[r2SCAN] monoclinic Cr4CP3 (space group #5): density = 5.901 g/cm³, mean distance to the nearest neighbour = 2.099 Å, lattice constant a = 8.195 Å, lattice constant b = 7.842 Å, lattice constant c = 5.881 Å, β of the conventional cell = 111.2 °
[HSE06] (010)-oriented monoclinic LuYO4 surface (space group #8), 5.4 Å thick layer: ionization potential = 4.69 eV
[PET-OMAD-S (machine-learned potential)] Cs2VOF5 (space group I4mm): bulk modulus = 16 GPa
[vdW-DF3-opt1] orthorhombic Y2CuO4 (space group #64), Zr_Y defect, sublattice concentration 1/8 (remark: doubtful: it includes the strain energy of another functional's geometry): substitution energy = -0.93 eV
[r2SCAN] (100)-oriented orthorhombic AgInS2 surface (space group #31), 8.2 Å thick layer: ionization potential = 6.00 eV
[PET-OMat-S (machine-learned potential)] cubic LaYMn2Al6 (space group #225): energy of formation = -0.30 eV per atom
[TASK] (010)-oriented orthorhombic BeZnSe2 surface (space group #26), 13.2 Å thick layer: electron affinity = 2.08 eV
[HSE06+D3(BJ)] Sn2S3Te (space group P3m1), neutral Sn interstitial, 24-atom cell, from the pure elements (remark: doubtful: it includes the strain energy of another functional's geometry): defect formation energy = 0.00 eV